Crystal; Space group; Functional; Result
Ba3In2Sn3; Cmcm; r²SCAN; "number of 5p electrons per barium atom in filled states 6.0; occupied Ba 5p band centre relative to EF -14.31 eV; number of 5s electrons per indium atom in filled states 1.3; occupied In 5s band centre relative to EF -5.88 eV; number of 5p electrons per indium atom in filled states 2.3; occupied In 5p band centre relative to EF -3.11 eV"
NbW2Mo8; C2/m; r²SCAN; "hyperbolic bandwidth 0.00 eV; average interband ε₂ between 800 and 2500 nm 25"